PBEsol predicts that InAl<sub>3</sub>O<sub>6</sub> (space group R3) has a calculated bandgap energy of 3.44 eV.

HSE06@PBE predicts that Ca<sub>3</sub>PCl<sub>3</sub> perovskite has a calculated bandgap energy of 2.87 eV.